First-principles data

V4GeC2As (space group #187) / r2SCAN / nearest neighbours (V–C) 2.04 Å / nearest neighbours (V–As) 2.52 Å / nearest neighbours (V–Ge) 2.61 Å
ThZnGe2 (space group #139) / r2SCAN / nearest neighbours (Zn–Ge) 2.60 Å / nearest neighbours (Ge–Ge) 2.87 Å / nearest neighbours (Th–Ge) 3.08 Å
C16H14N2O4Pb (space group #15) / r2SCAN+rVV10 / nearest neighbours (H–C) 1.08 Å / nearest neighbours (C–O) 1.26 Å / nearest neighbours (N–C) 1.32 Å / nearest neighbours (C–C) 1.36 Å / nearest neighbours (N–Pb) 2.52 Å
CoNi14Al (space group #38) / r2SCAN / nearest neighbours (Co–Ni) 2.45 Å / nearest neighbours (Ni–Ni) 2.46 Å / nearest neighbours (Ni–Al) 2.47 Å
Ca3Ag4Ga4 (space group Immm) / r2SCAN / nearest neighbours (Ga–Ga) 2.54 Å / nearest neighbours (Ag–Ga) 2.60 Å / nearest neighbours (Ca–Ag) 3.19 Å / nearest neighbours (Ca–Ga) 3.22 Å
ErRhSi (space group #62) / r2SCAN / nearest neighbours (Rh–Si) 2.45 Å / nearest neighbours (Er–Si) 2.93 Å
KClF6 (space group #148) / r2SCAN / nearest neighbours (Cl–F) 1.80 Å / nearest neighbours (K–F) 2.88 Å
LaMg7 (space group #187) / r2SCAN / nearest neighbours (Mg–Mg) 3.20 Å / nearest neighbours (La–Mg) 3.30 Å
Cu5FeS4 (space group #6) / r2SCAN / nearest neighbours (Cu–S) 2.26 Å / nearest neighbours (Fe–S) 2.27 Å
BaAg2GeSe2S2 (space group #42) / r2SCAN+rVV10 / nearest neighbours (Ge–S) 2.22 Å / nearest neighbours (Ge–Se) 2.35 Å / nearest neighbours (Ag–S) 2.63 Å / nearest neighbours (Ba–S) 3.30 Å
TlAg2YBr6 (space group #146) / r2SCAN+rVV10 / nearest neighbours (Y–Br) 2.80 Å / nearest neighbours (Ag–Br) 2.83 Å / nearest neighbours (Tl–Br) 3.18 Å
Tl2VTe3O12 (space group #166) / r2SCAN / nearest neighbours (Te–O) 1.88 Å / nearest neighbours (V–O) 1.91 Å / nearest neighbours (Tl–O) 2.99 Å
V15WFe4 (space group #123) / r2SCAN / nearest neighbours (V–Fe) 2.55 Å / nearest neighbours (V–V) 2.55 Å / nearest neighbours (V–W) 2.60 Å
AgCu6VMo5O24 (space group P1) / r2SCAN / nearest neighbours (V–O) 1.62 Å / nearest neighbours (Mo–O) 1.71 Å / nearest neighbours (Cu–O) 1.89 Å / nearest neighbours (Ag–O) 2.22 Å
SrPbTe2 (space group P4/mmm) / r2SCAN+rVV10 / nearest neighbours (Pb–Te) 3.29 Å / nearest neighbours (Sr–Te) 3.29 Å
YbGe2VO7 (space group #1) / r2SCAN+U / nearest neighbours (Ge–O) 1.73 Å / nearest neighbours (V–O) 1.94 Å / nearest neighbours (Yb–O) 2.20 Å
Ba2Zn2Bi3 (space group #63) / r2SCAN+rVV10 / nearest neighbours (Zn–Zn) 2.64 Å / nearest neighbours (Zn–Bi) 2.77 Å / nearest neighbours (Ba–Zn) 3.46 Å / nearest neighbours (Ba–Bi) 3.55 Å
Li2CoIn8 (space group #123) / r2SCAN / nearest neighbours (Co–In) 2.68 Å / nearest neighbours (In–In) 2.96 Å / nearest neighbours (Li–In) 3.08 Å
MgTi4Se8 (space group #166) / r2SCAN / nearest neighbours (Ti–Se) 2.56 Å / nearest neighbours (Mg–Se) 2.69 Å
Cs2RbNpCl6 (space group #14) / r2SCAN+U / nearest neighbours (Np–Cl) 2.75 Å / nearest neighbours (Rb–Cl) 3.20 Å / nearest neighbours (Cs–Cl) 3.50 Å
YScMg2 (space group #225) / r2SCAN / nearest neighbours (Sc–Mg) 3.21 Å / nearest neighbours (Y–Mg) 3.21 Å
Ba3Pd2Sb3 (space group Cmcm) / r2SCAN+rVV10 / nearest neighbours (Pd–Sb) 2.69 Å / nearest neighbours (Ba–Sb) 3.41 Å / nearest neighbours (Ba–Pd) 3.47 Å
RbBe2NpCl8 (space group #148) / r2SCAN+rVV10 / nearest neighbours (Be–Cl) 1.93 Å / nearest neighbours (Np–Cl) 2.76 Å / nearest neighbours (Rb–Cl) 3.54 Å
TlAmBr3 (space group Cmcm) / r2SCAN+rVV10 / nearest neighbours (Am–Br) 2.97 Å / nearest neighbours (Tl–Br) 3.27 Å
face-centered cubic Ru / r2SCAN / nearest neighbours (Ru–Ru) 2.68 Å
ZrV2B2 (space group #139) / r2SCAN / nearest neighbours (B–B) 1.77 Å / nearest neighbours (V–B) 2.34 Å / nearest neighbours (Zr–B) 2.57 Å
FeRh (space group #166) / r2SCAN / nearest neighbours (Fe–Rh) 2.62 Å
CuIn2Se4 (space group #12) / r2SCAN+rVV10 / nearest neighbours (Cu–Se) 2.50 Å / nearest neighbours (In–Se) 2.58 Å
CsNpAu2Sb2 (space group #164) / r2SCAN+rVV10 / nearest neighbours (Au–Sb) 2.72 Å / nearest neighbours (Np–Au) 3.20 Å / nearest neighbours (Cs–Sb) 3.88 Å
Bi2FeF11 (space group #72) / r2SCAN+U / nearest neighbours (Fe–F) 1.88 Å / nearest neighbours (Bi–F) 2.07 Å
Ti5Rh6Al (space group Immm) / r2SCAN / nearest neighbours (Rh–Al) 2.58 Å / nearest neighbours (Ti–Rh) 2.62 Å
Rh9Ir2Pd (space group #123) / r2SCAN / nearest neighbours (Rh–Ir) 2.65 Å / nearest neighbours (Rh–Rh) 2.68 Å / nearest neighbours (Rh–Pd) 2.70 Å